First-principles data

Within HSE06 ΔSCF on r²SCAN+rVV10 geometries, a surface Al atom (bonded to 3 O, and to Cl of the adsorbate; 0.3 Å above the adsorbate-free surface's top heavy atom) beside intact adsorbed SiMe3Cl on clean (0001)-oriented α-Al2O3 surface (surface concentration Γ = 0.73 nm⁻²) (remark: its lab check passed, but had no case like this; at best metastable, as a reacted form is lower) is found to have an Al 2p3/2 BE shift from the substrate signal of 0.03 eV.
Within r²SCAN ΔSCF on r²SCAN+rVV10 geometries, a surface Al atom (bonded to 6 Ru and Al, and to O of the adsorbate; 0.1 Å above the adsorbate-free surface's top heavy atom) beside reacted NO (split into N (on Al and Ru) and O (on Al and Ru)) on clean (110)-oriented RuAl surface (surface concentration Γ = 1.00 nm⁻²) (remark: its lab check passed, but had no case like this; other products may be lower) is found to have an Al 2p3/2 BE shift from the substrate signal of 0.48 eV, an Al 2p3/2 initial-state shift vs. the substrate line of 0.52 eV and a relaxation contribution to the Al 2p3/2 chemical shift with respect to the substrate peak of -0.04 eV.
Within r²SCAN ΔSCF on r²SCAN+rVV10 geometries, a surface Al atom (bonded to 3 N, and to Cl of the adsorbate; level with the adsorbate-free surface's top heavy atom; Al-N 1.85 to 1.91 Å, Al-adsorbate Cl 2.34 Å; one of 2 alike) beside reacted AlCl3 (split into AlCl2 (on Al and N) and Cl (on Al)) on clean (10-10)-oriented AlN surface (surface concentration Γ = 1.08 nm⁻²) (remark: its lab check passed, but had no case like this; other products may be lower) is found to have an Al 2p3/2 BE shift from the substrate signal of 1.25 eV, an Al 2p3/2 initial-state shift vs. the substrate line of 1.14 eV and a relaxation contribution to the Al 2p3/2 chemical shift with respect to the substrate peak of 0.11 eV.
A surface Al atom (bonded to 6 Ni and 3 Al, and to Cl and P of the adsorbate; level with the adsorbate-free surface's top heavy atom) beside reacted PCl3 (split into P (on Al and Ni) and 3 × Cl (on Al and Ni)) on clean (110)-oriented NiAl surface (surface concentration Γ = 1.08 nm⁻²) was studied in RPBE ΔSCF on r²SCAN+rVV10 geometries (remark: its lab check passed, but had no case like this; other products may be lower), where its Al 2p3/2 BE shift from the substrate signal equals 0.68 eV.